Calculated properties

MoSSe [P3m1], 2D sheet, 5-layer slab / LDA (remark: doubtful) / E_vac − E_CBM: 3.99 eV
ZnPS₃ [C2/m], 2D sheet, 1-layer / HSE06@PBE / E_vac − E_CBM: 3.34 eV
SnSSe [P3m1], sheet, 3 layers / rev-vdW-DF2 (remark: doubtful) / E_vac − E_CBM: 5.27 eV
ZnHgTe₂ [R3m], (112̄0)-oriented surface, thickness t = 11.1 Å / HSEsol / E_vac − E_CBM: 3.95 eV